Calculated properties

When Ta2Ru5SnB2 (P4/mbm) is calculated with r2SCAN meta-GGA, the ΔH_f is -0.49 eV/atom. We ran r²SCAN+rVV10 on PdTiSe2 (C2/m) and found that its ΔH_f is -0.85 eV/atom. When NiPt2 (Pnma) is calculated with r2SCAN meta-GGA, the ΔH_f is -0.10 eV/atom. When Pd2OF2 (I41/amd) is calculated with r2SCAN meta-GGA, the ΔH_f is -0.97 eV/atom.